cation-terminated In₀.₅Ga₀.₅As(001) capped with Al₂O₃, O atom (bonded to 3 Al at 1.75 to 1.87 Å; 1.4 Å into the amorphous Al2O3 from the interface) in a stack; DFT-HSE06 (remark: one small model of the interface; the alloy is an ordered stand-in); intrinsic-atomic-orbital (IAO) charge of O (ground state) -0.91 e
HfO₂/SiO₂ gate stack on Si₀.₇₅Ge₀.₂₅(001) biaxially strained to Si, O atom (bonded to 4 Hf at 2.11 to 2.32 Å; 1.9 Å into the amorphous HfO2 from the SiO2/HfO2 interface nearest the channel's upper face) in a stack; DFT-HSE06 (remark: one small model of the interface; the alloy is an ordered stand-in); intrinsic-atomic-orbital (IAO) charge of O (ground state) -0.81 e
a-HfO₂/a-Al₂O₃ stack, O atom (bonded to 1 Al at 1.77 Å and 2 Hf at 2.05 to 2.57 Å; 1.6 Å from the defect's centre; 0.5 Å into the amorphous HfO2 from the interface) at an O vacancy (charge +2; 1.0 Å into the amorphous Al2O3 from the interface) in a stack; DFT-HSE06 (remark: one small model of the interface; includes a wider rearrangement of the stack); intrinsic-atomic-orbital (IAO) charge of O (ground state) -0.87 e
a-Al₂O₃/a-InGa₃Zn₂O₈ stack, O atom (bonded to 3 Al at 1.74 to 1.99 Å; 2.5 Å from the defect's centre; 5.3 Å into the amorphous Al2O3 from the interface) at an O vacancy (charge +2; 5.2 Å into the amorphous Al2O3 from the interface) in a stack; DFT-HSE06 (remark: one small model of the interface); intrinsic-atomic-orbital (IAO) charge of O (ground state) -0.88 e